{"formula": "wurtzite ZnO", "sg": "P63mc", "case": "In on Zn's site, in the growth that favours it most", "xc": "r2SCAN with HSE06 band edges", "remark": "further charges may be stable", "energy of defect formation with the Fermi level at the gap centre [eV]": -0.65}